DFT results

We ran PBEsol on substitutional P on the Al site at the Σ3 (111)[11̄0] symmetric tilt grain boundary of CsCl-type IrAl (solute coverage of one atom per 0.62 nm²) (remark: not checked against measurements; the fracture surfaces are metastable) and found that its Rice-Wang change in the work of separation per solute atom (negative if embrittling) (solute at its most stable site on either fracture surface) is -1.71 eV.
We ran a collision-limit estimate on r²SCAN-D4//PBE0-D3(BJ) on the gas-phase reaction Ge(NHMe)4 → Ge(NHMe)3 + NHMe (remark: not checked against measurements) and found that its log10 of an upper bound on the high-pressure rate constant in s⁻¹ (200 °C) is -12.7, its log10 of an upper bound on the high-pressure rate constant in s⁻¹ (300 °C) is -7.0 and its log10 of an upper bound on the high-pressure rate constant in s⁻¹ (400 °C) is -3.0.
We ran PW6B95-D3(BJ)//ωB97X-D3(BJ) on the gas-phase silylation reaction WCl₅ + SiHCl₃ → W(SiCl₃)Cl₄ + HCl (remark: not checked against measurements; strong spin-orbit coupling is left out) and found that its reaction enthalpy at 298 K is 68.9 kJ/mol.
When a layer of adsorbed PF₃ on Ni/Si-terminated NiSi(010) (lattice parameters b < a < c) (slab cell with a surface area of 1.16 nm²) is calculated with rev-vdW-DF2 (remark: the surface itself rearranges; at best metastable in rev-vdW-DF2; a forced packing, past saturation), the work function (6.9 per nm²) is 5.58 eV and the mean Bader charge per adsorbate (6.9 per nm²) is -0.22 e.
When As on Hf's site in monoclinic HfO2 (P21/c) (net spin 0 μB at charge +1 and 1 μB at charge 0) is calculated with HISS + one-dimensional multiphonon theory with HSE06 coupling (remark: one charge is never the lowest (negative U); the host also self-traps holes; such values missed their lab check badly, and real capture can be far faster), the direct multiphonon capture cross-section at 300 K (hole capture at charge 0) is 2e-19 cm².
We ran rev-vdW-DF2 on r²SCAN+rVV10 geometries on the reaction Si-N + HBr → Si-Br + H-N of one molecule with one Si-N bond in Si₃₆N₂₂C₂₈H₅₄ model of a-SiCN:H at 39 at% H (site-averaged over 3 representative bonds) (remark: barely checked against measurements; the glass is a bond-switching model; probably about 0.2 eV too low, to judge by coupled cluster on molecules; many such bonds gave no path) and found that its transition-state energy (relative to the free gas and the empty glass) is 0.44 eV.
When C in an interstitial position in Zr-Al compound ZrAl (Cmcm) is calculated with r²SCAN + defect scattering theory (remark: not checked against measurements), the residual resistivity in the dilute limit (averaged over directions) is 13.0 μΩ cm per at.%, the residual resistivity in the dilute limit (along a) is 7.80 μΩ cm per at.%, the residual resistivity in the dilute limit (along b) is 17.6 μΩ cm per at.% and the residual resistivity in the dilute limit (along c) is 13.6 μΩ cm per at.%.
When the hafnium nickel silicide HfNi₂Si₂ (I4/mmm) is calculated with HSE06 (remark: not checked against measurements), the product ρλ of resistivity and mean free path (constant mean free path, along a) is 12.0 ×10⁻¹⁶ Ω m², the product ρλ of resistivity and mean free path (constant mean free path, along c) is 7.17 ×10⁻¹⁶ Ω m² and the product ρλ of resistivity and mean free path (constant mean free path, averaged over directions) is 9.80 ×10⁻¹⁶ Ω m².
When the reaction NbCp(CO)4(g) + 4 SiH3Cl(g) → NbSi2(s) + 5/3 CH3CCH(g) + 2 SiCl2(g) + 4 CO(g) + 31/6 H2(g) is calculated with CCSD(T) with measured sublimation enthalpies and rev-vdW-DF2's formation energy of the solid, the reaction enthalpy at 298 K is 4.95 eV.
We ran DD-RSH-CAM on Sn on Se's site in γ-InSe (R3m) (on the 3a site with 3 In neighbours at a mean 2.65 Å) and found that its transition level above valence band (0/-1) is 0.86 eV and its transition level below conduction band (0/-1) is 0.58 eV.
When the gas-phase dissociation IrCp⁻ → Ir⁻ + Cp is calculated with ωB97M-V//ωB97X-D3(BJ) (remark: not checked against measurements), the dissociation energy at 0 K is 2.59 eV.
When the aqueous Sn(OH)₃-OSn(OH)₃ + OH⁻ reaction (Sn–O cleavage, SnO₂ cluster model) (1 M etchant, +2 explicit H2O, hydrolytic cleavage) is calculated with PBE0-D3(BJ)/SMD//B3LYP-D4 (remark: this method missed its lab check; includes the metal's uptake of water; the metal may hold too few waters; forms with a further bridge, which can be much lower, were left out), the Gibbs energy of the reactant complex relative to the separated reactants (25 °C) is -119.4 kJ/mol, the Gibbs energy of the transition state relative to the separated reactants (Sn-O breaks, 25 °C) is -76.6 kJ/mol and the Gibbs energy of the product complex relative to the separated reactants (25 °C) is -89.8 kJ/mol.
We ran PBE0-D3(BJ) on the gas-phase reaction [ZnMe(OEt)]2 → 2 ZnMe(OEt) (remark: not checked against measurements) and found that its dissociation enthalpy at 298 K is 147.9 kJ/mol and its reaction entropy at 298 K and 1 bar is 186 J/(mol K).
When the etch step F2(g) → F (on a further Si and a further Si) + F (on the site's own Si), with the surface's Si-Si parted (the first reaction of F2 near the Si-Si back bond of (*Si)2SiF2; once the site has reacted with 1 F2) on Si(100)-(2×1) passivated with one F per dimer atom (two per dimer) (1.18 nm² slab cell) is calculated with r²SCAN+rVV10 (remark: the saddle may be that of another motion), the F-F distance at the transition state (a bond that the reaction breaks) is 1.41 Å and the lower bound on the transition state's imaginary frequency is 58 cm-1.
We ran LDA on Gd,Ta-codoped polar orthorhombic ZrO₂ (Pca2₁) with 6.25% Gd and 6.25% Ta on the cation sites (fully relaxed (zero stress), one Zr₂₈Gd₂Ta₂O₆₄ SQS realization, single ferroelectric domain, Voigt axes 1 ∥ long lattice vector and 3 ∥ P counted from fluorite) (remark: not checked against measurements) and found that its elastic constant C44 is 84 GPa, its elastic constant C55 is 90 GPa and its elastic constant C66 is 127 GPa.
When interstitial O near the a-HfO₂/a-InGaZnO₄ interface (1.8 Å into the amorphous HfO2 from interface 1, bonded to 3 Hf at charge +2, bonded to 1 Ga + 2 Hf + 1 In at charge -2) is calculated with HSE06 (remark: one site in one model; the defect moves or rebonds away from this site; this method missed its lab check), the isotropic O-17 hyperfine coupling of the atom with the most spin (charge state +1) is -49.5 MHz.
When a surface Mo atom (bonded to 10 Mo, and to C and Al of the adsorbate; 0.2 Å above the adsorbate-free surface's top heavy atom) beside the adsorbed product of the step AlMe3 → AlMe2* + Me* on bare Mo(110) (coverage 0.89 per nm²) is calculated with r²SCAN on r²SCAN+rVV10 geometries (remark: the product may have lower forms), the Bader charge of Mo (ground state) is 0.19 e and the Bader charge of Mo (with the core hole, counting its charge) is -0.27 e.
We ran ωB97M-V/C-PCM//B3LYP-D4 on the solution-phase reaction CH₃C(O)OOH + SiH(OH)(GeH₃)₂ → CH₃COOH + SiH(OH)(GeH₃)(OGeH₃) (solvent: water) (in pure water, 1 M undissociated molecules, continuum solvation only) (remark: checked against only a few measurements) and found that its Gibbs energy of reaction at 25 °C is -453.6 kJ/mol.
When the formation of TaNI* and HI* from TaNI₂* and H* on the nitrogen-terminated (101̄1) facet of ε-TaN is calculated with r²SCAN+rVV10//rev-vdW-DF2 (remark: the same calculation in rev-vdW-DF2 missed its lab check; only an estimate, as no saddle converged), the activation barrier from the separately adsorbed reactants is 2.65 eV.
When H2S adsorbed on α-quartz SiO2(10-10) with 7.6 vicinal silanols per nm² (molecular adsorption, coverage 0.76 nm⁻²) is calculated with RPA@PBEsol//r²SCAN+rVV10 (remark: the same calculation in CCSD(T)-corrected RPA+rSE missed its lab check), the adsorption energy (negative if bound) is -0.26 eV.
When a Si atom occupying a N lattice site in wurtzite GaN is calculated with r²SCAN with HSE06 band edges (remark: an unsure finite-size correction; the host's gap may be too narrow; this method missed its lab check), the transition level above valence band (+5/+2) is 0.67 eV and the transition level below conduction band (+5/+2) is 2.55 eV.
When Si–Ge scission by HF₂⁻(aq) in SiGe underneath its native oxide (cluster model: Si(OSiH₃)₃-GeH₃) (3 extra explicit H2O, [etchant] = 1 M, associative pathway) is calculated with ωB97M-V/SMD//B3LYP-D4 (remark: this method missed its lab check; B3LYP-D4 and ωB97M-V disagree, so the saddle may be misplaced; ωB97M-V's barriers for Ge and SiGe are far above those from measured etch rates), the Gibbs energy barrier at 25 °C (largest rise from the reactants or any minimum reached first) is 59.4 kJ/mol, the log10 of the Eyring rate per bond in s⁻¹ (25 °C, 1 mol/L of etchant) is 2.4 and the log10 of the second-order Eyring rate constant per bond in L mol⁻¹ s⁻¹ (25 °C, dilute limit) is 2.4.
We ran r²SCAN on r²SCAN+rVV10 geometries on a free-standing TiO₂(001) thin film (rutile, P42/mnm, 10 cation layers) (pristine surfaces, ε_biaxial = -2%) (remark: not checked against measurements; these methods wrongly put other TiO2 phases below rutile) and found that its energy relative to the bulk rutile (P42/mnm) phase without strain is 399.8 meV per cation and its energy of the equally strained crystal that it was cut from relative to the bulk rutile (P42/mnm) phase without strain is 39.2 meV per cation.
When the reaction O-H* + Ru(EtCp)2 → O-Ru(EtCp)* + EtCpH (Ru(EtCp)2 = bis(ethylcyclopentadienyl)ruthenium) at a full inhibitor layer of aniline (bound by aniline + OH* → C6H6N* + H2O; 4.5 per nm²) on a-Al₂O₃ (7.2 OH/nm²) (in-plane cell area 1.11 nm²) is calculated with r²SCAN+rVV10 (remark: not checked against measurements; from a constrained structure, not a true saddle; one patch of a glass that a learned potential made; the slab has a lower form), the transition-state energy (relative to the separated reactants) is 8.68 eV, the activation barrier (from the adsorbed state) is 9.37 eV and the shift of the transition-state energy by the inhibitor (inhibited less uninhibited surface, each at its best site) is 7.82 eV.
We ran transition-state theory on r²SCAN+rVV10 on the reaction [C4H7O]* + Ru(EtCp)2 → EtCp* + [C4H7O]Ru(EtCp)* (Ru(EtCp)2 = bis(ethylcyclopentadienyl)ruthenium) at a full inhibitor layer of butanal (bound by butanal → C4H7O* + ½ H2; 6.1 per nm²), less one molecule per cell, on bare Co(0001) (1.47 nm² cell, gas at 10 Pa) (remark: not checked against measurements; a structure isn't fully relaxed; from a constrained structure, not a true saddle; the final products' energy is unknown; the reference layer relaxed to a lower form; with estimated vibrations) and found that its log10 of the net rate per site in s⁻¹, ignoring competing reactions (150 °C) is -68.9, its log10 of the net rate per site in s⁻¹, ignoring competing reactions (250 °C) is -56.0 and its log10 of the net rate per site in s⁻¹, ignoring competing reactions (350 °C) is -47.2.
We ran HSE06 on a N atom occupying an O lattice site in cubic Y₂O₃ (Ia3̄) (charge +3, spin 1, about C1 symmetry, nucleus: Y with 5 O at 2.12 to 2.28 Å and 1 N at 2.68 Å, 2.68 Å from the atom with the most spin) (remark: this charge is never the stable one; the isotropic part lacks core polarization) and found that its principal ⁸⁹Y hyperfine value (smallest in size) is -0.72 MHz, its principal ⁸⁹Y hyperfine value (middle in size) is -0.80 MHz and its principal ⁸⁹Y hyperfine value (largest in size) is -4.05 MHz.
We ran HSE06 (relaxed in HSE06) on interstitial O in amorphous In-Ga-O with an In/Ga atomic ratio of 1/1 (at a site where it rests at charge 0 as a peroxide ion, with O bonded to Ga at 1.93 Å, and O bonded to Ga at 1.87 Å, Ga at 1.91 Å) (remark: a learned potential made the glass; not checked against measurements, and a related check on crystals missed; one site in one model) and found that its transition level below conduction band (0/-1) is 0.84 eV, its transition level below conduction band (-1/-2) is 1.20 eV, its transition level above valence band (0/-2) is 1.64 eV, its transition level above valence band (0/-1) is 1.82 eV and its transition level above valence band (-1/-2) is 1.46 eV.
We ran r²SCAN+rVV10 on a pseudomorphic Pt film on Ti(0001) (1-monolayer film) (remark: the slab's magnetism may be an artefact) and found that its work function is 4.31 eV, its shortest distance from the first layer to substrate Ti is 2.61 Å, its magnitude of the top layer's Hirshfeld spin moment per atom is 0.00 μB and its top layer's d-band centre relative to the Fermi level is -2.89 eV.
When V_O defect in the interface region of a-HfO₂ on a-InGaZn₄O₇ (0.2 Å into the amorphous HfO2 from interface 1, total charge +1, reaction: H in the O vacancy → the vacancy + H on a nearby anion) is calculated with HISS (remark: one path at one site in one model; not checked against measurements), the forward barrier is 2.49 eV.
We ran ωB97X-D3(BJ) on an intermediate of the gas-phase ligand exchange TiCl4 + Al(CH3)3 → Ti(CH3)Cl3 + Al(CH3)2Cl (singlet, with both the old and the new bonds) and found that its Al-Cl distance (bond that the reaction forms) is 2.20 Å and its Al-Cl Mayer bond order (bond that the reaction forms) is 0.77.
When the wet chemical oxidation of the In-N bond in InN (cluster model InCl₂(H₂O)-NH₂) by aqueous H₂O₂ (extra explicit H2O: 3, etchant: 1 mol/L, reaction type: multistep oxidation) is calculated with ωB97M-V/SMD//B3LYP-D4 (remark: this method missed its lab check; probably too high, as this functional overestimates saddles with a long O-O bond; the metal has fewer neighbors than in many solids, so may react far more easily than its film; the metal may hold too few waters; ωB97M-V's barriers on metals are below measured ones), the Gibbs energy barrier at 25 °C (largest rise from the reactants or any minimum reached first) is 141.3 kJ/mol and the log10 of the Eyring rate per bond in s⁻¹ (25 °C, 1 mol/L of etchant) is -12.0.
We ran PBE0-D3(BJ)/SMD//B3LYP-D4 on the aqueous cleavage of the Si-O bond of Si(OSiH3)2F-OSiH3 (a cluster model of SiO2) by H2PO4⁻ (3 further explicit waters, etchant at 1 mol/L, an alternative to the lowest path found, associative path) (remark: this method missed its lab check) and found that its Gibbs energy barrier at 25 °C (largest rise from the reactants or any minimum reached first) is 51.4 kJ/mol.